Computed values

ScCo6Sn4Ge2 (P6/mmm) by DFT (PBE) -> maximum local spin moment 0.000 μ_B